Compound  Space group  System  Theory  Isotropic ¹¹B hyperfine coupling constant [MHz]  A$_{dip}$(¹¹B) (A∥ = A$_{iso}$ + 2A_dip) [MHz]  Nuclear quadrupole coupling constant of ¹¹B [MHz]  Site spin magnetisation (Voronoi-cell integration) [electrons]
h-BN  P6$_{3}$/mmc, No. 194  defect pair of a carbon dopant on a boron site and a carbon dopant on a boron site, at the measured lattice, charge +1, spin 1/2, about C2v symmetry, nucleus: B with 3 N at 1.43 to 1.46 Å, 2.46 Å from the atom with the most spin  DD-PBE0 on HSE06 geometries  -3.50  -0.71  3.61  0.003